Simulation summary

monoclinic In2AlP3(010) surface (Cm), 6.1 Å film / DFT-PBEsol / surface energy σ 0.86 J m-2
monoclinic SrRh2As2(001) surface (P21/c), 12.6 Å film / DFT-PBEsol / surface energy σ 1.00 J m-2
tetragonal AlBAs2(100) surface (P-4m2), 12.8 Å film / DFT (LDA) (remark: doubtful: it includes the strain energy of another functional's geometry) / surface energy σ 1.01 J m-2
trigonal Al4PAsSb2(11-20) surface (P3m1), 6.2 Å film / DFT-PBEsol / surface energy σ 0.62 J m-2
tetragonal Zr4NbGa3(101) surface (I4/mcm), 7.0 Å film / PET-OMat-S (machine-learned potential) / surface energy σ 1.67 J m-2
tetragonal MgRuGa(110) surface (I4mm), 9.0 Å film / DFT-HSE06 (remark: doubtful: it includes the strain energy of another functional's geometry) / surface energy σ 1.64 J m-2
orthorhombic RbHS (rubidium bisulfide) (Cmcm), (100) facet, 4.9 Å film / PET-OMAD-S (machine-learned potential) / surface energy σ 0.17 J m-2
monoclinic AgInSn3(100) surface (C2/m), 9.2 Å film / DFT-HSE06 (remark: doubtful: it includes the strain energy of another functional's geometry) / surface energy σ 0.38 J m-2
monoclinic Ni3Si4(001) surface (C2/m), 17.9 Å film / MS-PBEl (remark: doubtful: it includes the strain energy of another functional's geometry) / surface energy σ 1.72 J m-2
rhombohedral Ba4N2HBr(11-20) surface (R-3m), 10.0 Å film / TM (remark: doubtful: it includes the strain energy of another functional's geometry) / surface energy σ 0.60 J m-2
orthorhombic Rb2Co2NiS4(110) surface (Fmmm), 4.9 Å film / DFT-PBEsol / surface energy σ 0.79 J m-2
tetragonal Au2In(101) surface (I4/mcm), 11.4 Å film / DFT-PBEsol / surface energy σ 0.88 J m-2
orthorhombic Ta5Sn(010) surface (Cmmm), 20.5 Å film / r²SCAN+SOC / surface energy σ 3.13 J m-2
orthorhombic Hf2ZrIrAu2Al3(010) surface (Amm2), 5.8 Å film / DFT-HSE06 (remark: doubtful: it includes the strain energy of another functional's geometry) / surface energy σ 2.08 J m-2
tetragonal BaBe2N2(101) surface (I4/mcm), 4.7 Å film / DFT-HSE06 / surface energy σ 0.80 J m-2
tetragonal Hf3Fe2Cu(110) surface (P4/mmm), 6.6 Å film / SevenNet-0 (machine-learned potential) / surface energy σ 1.86 J m-2
BaCo6As4 (I4/mmm), (101) surface, 11.2 Å film / DFT-PBEsol / surface energy σ 1.52 J m-2
Ti3AsSe3 (P63/m), (0001) surface, 8.8 Å film / rMS-RPBEl (remark: doubtful: it includes the strain energy of another functional's geometry) / surface energy σ 0.85 J m-2
hexagonal LaPdPb(10-10) surface (P-62m), 13.4 Å film / r²SCAN+rVV10 / surface energy σ 1.24 J m-2
monoclinic Ca3Pt4Ga2(001) surface (C2/m), 16.9 Å film / HSEsol (remark: doubtful: it includes the strain energy of another functional's geometry) / surface energy σ 1.08 J m-2
Co3PtCu3 (R3m), (11-20) surface, 3.8 Å film / MACE-MPA-0 (machine-learned potential) / surface energy σ 1.84 J m-2
monoclinic CaLaCuTe3(010) surface (P21/m), 6.4 Å film / DFT-r2SCAN / surface energy σ 0.68 J m-2
Pb3S2Se (Immm), (100) surface, 10.5 Å film / PET-OMat-S (machine-learned potential) / surface energy σ 0.44 J m-2
tetragonal Nb2Rh2InSb(110) surface (I-42d), 4.3 Å film / WC (remark: doubtful: it includes the strain energy of another functional's geometry) / surface energy σ 1.89 J m-2
InGaBP3 (Cm), (010) surface, 7.3 Å film / DFT-r2SCAN / surface energy σ 0.69 J m-2
tetragonal Hf2RuPdBi2(010) surface (I-42d), 6.8 Å film / DFT-PBEsol / surface energy σ 1.48 J m-2
HfNb2VC4 (I4/mmm), (100) surface, 4.4 Å film / DFT-r2SCAN / surface energy σ 1.64 J m-2
Pt (Fm-3m), (311) surface, 4.7 Å film / DFT-PBEsol / surface energy σ 2.10 J m-2 [expt.: Pt (Fm-3m): mean surface energy 2.28 J/m² (polycrystal)]
InP (indium monophosphide), (110) facet, 6.2 Å film / DFT-HSE06 / surface energy σ 0.73 J m-2 [expt.: surface energy 0.86 J/m² ((110) face, fracture surface energy)]
cubic TiPdZnAl(110) surface (F-43m), 10.9 Å film / optB86b-vdW (remark: doubtful: it includes the strain energy of another functional's geometry) / surface energy σ 1.53 J m-2
orthorhombic Y3Ir(010) surface (Pnma), 13.8 Å film / DFT-r2SCAN / surface energy σ 1.02 J m-2
trigonal Pt8Ag(0001) surface (P-31m), 13.6 Å film / DFT-PBEsol / surface energy σ 1.75 J m-2